First-principles data

[rVV10] Al2B5N7 [Cm], neutral B vacancy (site 2 of 3), 42-atom cell: total spin magnetic moment of the cell = 1 μ_B, maximum spin magnetic moment on a single atom = 0.425 μ_B
[DFT-LDA] rhombohedral AlCr₃Mn₂Se₈ [#166], point defect Al(Cr)×, 28-atom supercell: total spin magnetic moment of the cell = 35 μ_B, maximum spin magnetic moment on a single atom = 4.587 μ_B
[HSE06 hybrid DFT] trigonal CrW₄VN₆ [#156], point defect In(Cr), 1-in-4 replacement: total spin magnetic moment of the cell = 11.06 μ_B, maximum spin magnetic moment on a single atom = 3.027 μ_B
[r²SCAN+rVV10] monoclinic CuMg₅O₆ [#12], point defect Au(Cu), 1-in-4 replacement (remark: doubtful: a missing or small moment may come from starting with too little spin, or none): total spin magnetic moment of the cell = 2 μ_B
[r2SCAN meta-GGA] rhombohedral PbIn₂CaBr₆ [#146], point defect V(In)× (site 1 of 2), 30-atom supercell: total spin magnetic moment of the cell = 1 μ_B, maximum spin magnetic moment on a single atom = 0.361 μ_B
[vdW-DF2] β-B₃Si, point defect Fe(B) (site 2 of 4), 1-in-48 replacement: total spin magnetic moment of the cell = 1 μ_B, maximum spin magnetic moment on a single atom = 0.833 μ_B
[r²SCAN+D3(BJ)] anorpiment (diarsenic trisulfide), point defect Pb(As) (site 1 of 4), 1-in-16 replacement (remark: doubtful): total spin magnetic moment of the cell = 0.498 μ_B, maximum spin magnetic moment on a single atom = 0.058 μ_B
[r²SCAN+D3(BJ)] C3N [Cmmm], neutral C vacancy (site 1 of 2), 32-atom cell: total spin magnetic moment of the cell = 2 μ_B
[r2SCAN meta-GGA] juangodoyite CuNa₂C₂O₆, point defect Mg(Na), 1-in-8 replacement: total spin magnetic moment of the cell = 3 μ_B, maximum spin magnetic moment on a single atom = 0.573 μ_B
[r²SCAN+D3(BJ)-ATM] rhombohedral Hf₄O [#148], point defect V(Hf)× (14-fold site), 30-atom supercell (remark: doubtful: the moment doesn't fit the electron count, so bands are partly filled on this k-mesh): total spin magnetic moment of the cell = 0.913 μ_B, maximum spin magnetic moment on a single atom = 0.102 μ_B
[GGA-PBEsol] Ni2SiO4 [Fd-3m], Mg substituting for Ni, 1 in 8: total spin magnetic moment of the cell = 14 μ_B, maximum spin magnetic moment on a single atom = 1.577 μ_B
[r2SCAN meta-GGA] Fe-langasite Ba₃Fe₃Si₂TaO₁₄, point defect Siᵢ×, 46-atom supercell (remark: not the ground state): total spin magnetic moment of the cell = 26 μ_B, maximum spin magnetic moment on a single atom = 3.642 μ_B
[vdW-DF] rhombohedral RhYF₆ [#148], point defect V(Rh)×, 32-atom supercell: total spin magnetic moment of the cell = 3 μ_B, maximum spin magnetic moment on a single atom = 0.563 μ_B
[r2SCAN meta-GGA] hexagonal AlLa₃BeS₇ [#173], point defect Sn(Al), 1-in-4 replacement: total spin magnetic moment of the cell = 1 μ_B, maximum spin magnetic moment on a single atom = 0.229 μ_B
[optB88-vdW] 3R-CuCNS, point defect I(S), 1-in-8 replacement: total spin magnetic moment of the cell = 1 μ_B, maximum spin magnetic moment on a single atom = 0.542 μ_B
[rev-vdW-DF2] Hf5S3Se7 [P3m1], I substituting for S (site 1 of 3), 1 in 9 (remark: doubtful): total spin magnetic moment of the cell = 0.439 μ_B, maximum spin magnetic moment on a single atom = 0.082 μ_B
[SCAN] zircon (ZrSiO₄), point defect Mg(Si), 1-in-6 replacement: total spin magnetic moment of the cell = 2 μ_B, maximum spin magnetic moment on a single atom = 0.298 μ_B
[r2SCAN meta-GGA] monoclinic ScY₅N₆ [#12], point defect Si(N) (site 2 of 2), 1-in-24 replacement: total spin magnetic moment of the cell = 1 μ_B, maximum spin magnetic moment on a single atom = 0.338 μ_B
[GGA-PBEsol] orthorhombic Ga₂PAs [#26], point defect V(As)× (site 1 of 2), 32-atom supercell (remark: doubtful): total spin magnetic moment of the cell = 0.182 μ_B, maximum spin magnetic moment on a single atom = 0.020 μ_B
[r2SCAN meta-GGA] scheelite-type lutetium vanadate [#88], point defect Gd(Lu), 1-in-4 replacement: total spin magnetic moment of the cell = 7 μ_B, maximum spin magnetic moment on a single atom = 6.751 μ_B
[GGA-PBEsol] CuMnGaS3 [P1], neutral Cu-on-Ga antisite, 36-atom cell (remark: doubtful: the moment doesn't fit the electron count, so bands are partly filled on this k-mesh): total spin magnetic moment of the cell = 1.579 μ_B, maximum spin magnetic moment on a single atom = 3.945 μ_B
[r2SCAN meta-GGA] tetragonal ZnSc₆GeN₈ [#111], point defect Zn(Sc)× (site 3 of 3), 32-atom supercell (remark: doubtful: the k-mesh, or the interpolation on it, may be too coarse): total spin magnetic moment of the cell = 0.330 μ_B, maximum spin magnetic moment on a single atom = 0.057 μ_B
[DFT-LDA] cubic zirconium pyrovanadate [#205], point defect W(Zr), 1-in-4 replacement (remark: doubtful): total spin magnetic moment of the cell = 0.498 μ_B, maximum spin magnetic moment on a single atom = 0.145 μ_B
[MS-PBEl] orthorhombic PtCs₂SSe [#44], point defect V(Pt)×, 35-atom supercell (remark: doubtful: the moment doesn't fit the electron count, so bands are partly filled on this k-mesh): total spin magnetic moment of the cell = 1.288 μ_B, maximum spin magnetic moment on a single atom = 0.147 μ_B
[r2SCAN meta-GGA] KSnF3 [R-3], O substituting for F, 8.33% O: total spin magnetic moment of the cell = 1 μ_B, maximum spin magnetic moment on a single atom = 0.172 μ_B
[DFT-LDA] ilmenite-type calcium tin oxide, point defect Ir(Sn), 1-in-8 replacement: total spin magnetic moment of the cell = 1 μ_B, maximum spin magnetic moment on a single atom = 0.600 μ_B
[TPSSh] tetragonal Pb₂SeTe [#129], point defect V(Te)×, 32-atom supercell: total spin magnetic moment of the cell = 0.000 μ_B, maximum spin magnetic moment on a single atom = 0.000 μ_B
[PBEsol+SOC] tetragonal FeTlK₂O₄ [#82], point defect Pb(Fe), 1-in-4 replacement (remark: not the ground state): total spin magnetic moment of the cell = 13.99 μ_B, maximum spin magnetic moment on a single atom = 3.726 μ_B, magnitude of the largest atomic orbital magnetic moment = 0.014 μ_B
[vdW-DF-C09] La2NiZnO6 [C2/m], neutral H interstitial, 40-atom cell: total spin magnetic moment of the cell = 0.999 μ_B, maximum spin magnetic moment on a single atom = 0.552 μ_B
[GGA-PBEsol] 2H-ScCuO2 [P63/mmc], V substituting for Cu, 5.56% V: total spin magnetic moment of the cell = 2 μ_B, maximum spin magnetic moment on a single atom = 1.297 μ_B
[DFT-LDA] trigonal Ga₆N₂P₃As [#156], point defect Te(As), 1-in-4 replacement (remark: doubtful): total spin magnetic moment of the cell = 0.002 μ_B, maximum spin magnetic moment on a single atom = 0.000 μ_B
[GGA-PBEsol] RbRuCl6 [R-3m], Br substituting for Cl, 1 in 24: total spin magnetic moment of the cell = 0.000 μ_B, maximum spin magnetic moment on a single atom = 1.644 μ_B